GeBiSbTe₄ (space group R3m, #160), 2D sheet, 1 layer / HSE (remark: doubtful) / EA 4.82 eV